Formula; Space group; Functional; Remark; E_form [eV atom⁻¹]
Pd2PtHg2O8; No. 12; PBEsol; doubtful: two programs disagree under PBEsol; -0.5